Computed values

Au₂I₂P₃Te (Pm, No. 6)
functional: optB88-vdW
remark: doubtful: the cell and its end members may not have kept one structure
energy of mixing from AuTe2I and AuP2I in the Pmma structure: 15.56 meV/atom

GeSiW (I4mm, No. 107), Bi at the Ge position (Bi_{Ge}), 1 in 9
functional: MACE-MPA-0 (machine-learned potential)
substitution energy: 3.01 eV

Mo₂W₃ (C2/m, No. 12), (100) surface plane, 13.0 Å film
functional: PBE
surface energy: 3.42 J/m²

ZrTi2N3 (C2/m), (100) surface, 6.5 Å film
functional: PBEsol
work function: 2.50 eV